Simulation summary

- (11-20) Li2KAsBr6 surface (R-3), d_slab = 10.0 Å: DFT-PBEsol calculated E_g 2.50 eV
- Nb6CuAsP (P-6): LDA (VWN) calculated E_g 0.00 eV
- (001) intermetallic Pt4Cu5Al surface (P-1), d_slab = 11.5 Å: HSEsol calculated E_g 0.00 eV
- intermetallic YPt2Al (P63/mmc): MVS calculated E_g 0.00 eV
- (110) intermetallic Mg4La5Al surface (P4/mmm), d_slab = 8.2 Å: r2SCAN+SOC calculated E_g 0.00 eV
- chalcopyrite AlCuSe2 (I-42d): GW (G₀W₀@HSE06) calculated E_g 2.41 eV [observed: band gap 2.7 eV (chalcopyrite, 298 K)]
- (10-11) intermetallic Rh4Cu surface (R-3m), d_slab = 4.6 Å: hybrid DFT (HSE06) calculated E_g 0.00 eV
- Ti2Se (titanium selenide) (C2/m): DFT (LDA) calculated E_g 0.00 eV